Computed values

According to GGA-PBEsol, Cu substituting for Ni at the Σ5 (210)[001] symmetric tilt grain boundary in fluorite NiSi2 (one solute atom per 1.30 nm²) (remark: not checked against measurements) has a segregation energy from a substitutional site in bulk NiSi2 (negative if bound) (most stable site) of -1.08 eV. According to r2SCAN meta-GGA, Mn replacing Si at the NiSi$_{2}$(111)/α-quartz SiO$_{2}$(0001) coincidence interface (Si-terminated NiSi$_{2}$, O-terminated SiO$_{2}$) (solute replacing Si, d = 1.5 Å from the interface plane, solute density 1/0.88 nm⁻², coincidence cell 7:4, twist 19.1°, ε(SiO$_{2}$) = 2.4%, 2.4%) (remark: not checked against measurements; an idealized interface, with no sites tried inside the SiO2; the partner has distorted) has a segregation energy from a substitutional site in bulk NiSi2 (negative if bound) of 0.64 eV.